Computed values

[DFT-PBE] orthorhombic chromium arsenide(0 1 0) surface, 3.6-Å-thick slab: surface energy = 0.7 J/m²